MgO [Fm-3m], Ga–Na complex (Ga_Mg–Na_Mg), charge -1, spin 1/2, about C2v symmetry, nucleus: Mg with 6 O at 2.03 to 2.12 Å, 4.31 Å from the atom with the most spin, mean of 2 alike | PBEsol on HSE06 geometries (remark: this charge is never the stable one) | ²⁵Mg NQCC -3.49 MHz | atomic spin population (Voronoi partitioning) 0.010 electrons